Computed values

Task: estimate the r2SCAN result for Ca2AgGe (P4/mmm).
Answer: nearest neighbours (Ca–Ag) 3.15 Å and nearest neighbours (Ca–Ge) 3.15 Å